Computed values

## NbNi (#129)
PET-OMat-S (machine-learned potential) results
cell volume per atom: 14.7 Å³ per atom

## Zr2Si (#140)
mBEEF results
density of states within about 0.2 eV of the Fermi energy: 0.462 states/eV per atom

## NaLi2ScP2 (#164)
DFT-r2SCAN results
cell volume per atom: 16.8 Å³ per atom

## Li2O (#136), +1.5% axial strain in the [100] direction
DFT-PBEsol results
total energy per atom referenced to zero strain: 0.072 meV/atom
σ (uniaxial, tension positive): 0.166 GPa

## Sc2CrAuC (P4/mmm), at 4 GPa
PET-OMat-S (machine-learned potential) results
remark: without LO-TO splitting
top zone-centre optical mode: 683 cm⁻¹

## YHBrI (#186), +2% [0001] uniaxial strain, lateral dimensions fixed
r2SCAN+D3(BJ) results
min. optical phonon freq. at Γ (imag. as negative): 13.44 cm⁻¹

## InScTi2Ag2 (#107)
SevenNet-0 (machine-learned potential) results
Θ_D (elastic): 203.9 K

## HgMn3SeTe3 (#156)
DFT-r2SCAN results
remark: not the ground state
total magnetic moment per atom: 1.88 μB/atom

## ZrRuBr6 (P31m)
rVV10 results
remark: doubtful
hole effective mass (harmonic mean over directions): 6.802 m₀

## BeInAlSe2S2 (#5)
DFT-HSE06 results
average electron effective mass: 0.24 m₀

## B3N2P (Imm2), +3.6% biaxial strain in the (100) plane, other dimensions held
SOGGA11 results
min. optical phonon freq. at Γ (imag. as negative): 353.6 cm⁻¹

## Zr4ZnInN2 (#187), constrained to the Ti4ZnInN2 lattice
r2SCAN+rVV10+SOC results
theoretical band gap E_g: 0.00 eV

## BaCaSb (#129)
DFT-PBEsol results
product of resistivity and electron mean free path along the c direction: 11.04 10⁻¹⁶ Ω m²
Hill-averaged Poisson ratio: 0.388

## VSeBr (#11), pressure: 4 GPa
PBEsol+DMFT results
largest long-lived d-shell local moment in the paramagnetic state: 1.853 Bohr magnetons
largest instantaneous d-electron local moment: 2.385 Bohr magnetons

## Ir2CoGa (#123)
PBEsol+DMFT results
remark: not the ground state
largest long-lived d-shell local moment in the paramagnetic state: 1.056 Bohr magnetons
largest instantaneous d-electron local moment: 1.688 Bohr magnetons
quasiparticle mass enhancement: 2.265

## Na2AgCl3 (#71), ε_biax = +1% in the (001) plane
PET-OMat-S+D3(BJ) (machine-learned potential) results
total energy per atom referenced to zero strain: 0.681 meV/atom
mean biaxial stress (tension positive): 0.510 GPa

## Cu2CdGeTe4 (I-42m), at 1.5 GPa
DFT-HSE06 results
cell volume per atom: 28.1 Å³ per atom

## In3Sn (#221)
MS-B86bl results
cell volume per atom: 26.4 Å³ per atom

## Ag2GaTlO4 (#164)
DFT-r2SCAN results
density of states within about 0.2 eV of the Fermi energy: 0.180 states/eV per atom

## Fe6ZnGe (#123)
SevenNet-0 (machine-learned potential) results
min. optical phonon freq. at Γ (imag. as negative): 70.99 cm⁻¹

## AlP (P42/mnm), -3% uniaxial strain along [001]
DFT-r2SCAN results
remark: without LO-TO splitting
top zone-centre optical mode: 479 cm⁻¹

## SiC (#187), -2% axial strain in the [0001] direction
r2SCAN+rVV10 results
total energy per atom referenced to zero strain: 0.628 meV/atom
σ (uniaxial, tension positive): -0.665 GPa

## ZrMoSi (Fmmm)
DFT-HSE06 results
ΔH_f: -0.54 eV per atom

## MgPt2Ni (#65), +2.25% shear, axes [010] and [100]
DFT-r2SCAN results
remark: without LO-TO splitting
top zone-centre optical mode: 333 cm⁻¹